DFT (r2SCAN) run on TiSi2 (Fddd), free-standing 0.62 nm thick (010) film, with a the shortest axis and c the longest, 9 atomic layers, both faces Si-terminated and cut 0.72 Å above the next Ti layer, with 4.9 N atoms/nm² adsorbed in an ordered layer on the top face (remark: partly reconstructed from the ideal cut) finished: relaxed interlayer distance between layers 1 and 2 from the top = 0.796 Å, relaxed interlayer distance between layers 2 and 3 from the top = 0.846 Å, relaxed interlayer distance between layers 3 and 4 from the top = 0.513 Å